## monoclinic NiCo₂FeB₂ [Cm, No. 8]
DFT-r2SCAN results
density of states within about 0.2 eV of the Fermi level: 0.680 states/eV per atom
spin polarisation near the Fermi level: -66.81 %
largest spin moment on one atom: 2.461 μB

## hexagonal GaInY₂O₆ [P6̄m2, No. 187], -0.5% biaxial strain in the (10-10) plane
DFT-PBEsol results
volume: 13 Å³/atom

## rhombohedral Co₂RhNi [R3̄m, No. 166]
DFT-PBE results
density: 9.694 g/cm³
mean distance to the nearest neighbour: 2.515 Å
lattice constant a: 2.583 Å
lattice constant c: 24.85 Å
mean distance from the Ni site to its 12 nearest neighbours: 2.537 Å

## rhombohedral CdCl₂ (cadmium chloride) [R3̄m, No. 166]
PBE+D3(BJ) results
elastic constant C33: 22.78 GPa
elastic constant C44: 6.19 GPa
Poisson's ratio (Hill average): 0.297

## monoclinic VWO₄ [P2/m, No. 10]
DFT-HSE06 results
net moment: 0.0 μB/atom

## tetragonal Ni₂Pt [I4/mmm, No. 139]
rev-vdW-DF2 results
energy of formation: 0.0 eV/atom

## Bi [Im-3m]
DFT (LDA) results
bulk modulus: 65 GPa
experiment: Bi (R-3m): bulk modulus = 31.3 GPa (293 K)

## triclinic B₄N₂AsP [P1, No. 1], +1% uniaxial strain along [001]
r2SCAN+rVV10 results
density of states within about 0.2 eV of the Fermi level: 0.130 states/eV per atom